Computed values

## Mo2S3Se (space group Pm), sheet, 2 layers
r²SCAN results
CBM effective mass: 0.48 m₀

## Ti<sub>2</sub>Te<sub>2</sub>P (space group R-3m), two-dimensional crystal, 1 monolayer
PBE+D3(BJ) results
D(E) averaged from about 0.2 eV below to about 0.2 eV above E<sub>F</sub>: 0.509 states/eV per atom

## Cu<sub>2</sub>SeBr (11-20) surface (space group R3m), 7.7 Å thick
rSCAN results
D(E) averaged from about 0.2 eV below to about 0.2 eV above E<sub>F</sub>: 0.498 states/eV per atom

## Sn<sub>2</sub>SSe<sub>3</sub> (space group P-1), neutral Se monovacancy (VSe) (site 2 of 3), 24 atoms per supercell
HSE06@PBE results
calculated largest energy gap near the Fermi level: 0.990 eV
calculated electronic gap between occupied and empty levels: 0.990 eV